Computed values

HSE run on BaCuGe₃ (space group No. 107) finished: V/N = 21.3 Å³ per atom
DD-RSH-CAM run on CsKLi₂ZrSe₄ (space group No. 3) finished: calculated direct band gap = 4.375 eV
MVS run on Ga₃AlSbAs₃ (space group No. 25) (remark: doubtful) finished: hole conductivity effective mass (directional harmonic mean) = 0.241 m₀
r²SCAN+rVV10 run on Pb₂ZrNbO₆ (space group No. 160) finished: N(E) within ~0.2 eV of EF = 0.405 states/eV per atom
r²SCAN+D3(BJ)-ATM run on CsIrS₂ (space group No. 160) (remark: doubtful: it includes the strain energy of another functional's geometry) finished: E_form = -0.89 eV per atom
optB88-vdW run on TiRh₇ (space group No. 225), biaxially strained by +3% in the (001) plane finished: calculated electronic band gap = 0.00 eV
GGA-PBEsol run on Y2ZnAl (space group Fm-3m) finished: N(E) within ~0.2 eV of EF = 0.631 states/eV per atom, average band velocity magnitude at EF = 3.587 10⁵ m/s, isotropically averaged Drude plasma energy = 3.255 eV, (ρλ)_avg over directions = 19.52 10⁻¹⁶ Ω m²
GGA-PBEsol run on Cs₂Na₂HfSe₃S (space group No. 1) finished: wavenumber of the lowest-lying optical phonon at the Brillouin zone centre (negative if imaginary) = 23.59 1/cm, average electronic part of the relative permittivity = 3.471, directionally averaged long-wavelength refractive index = 1.863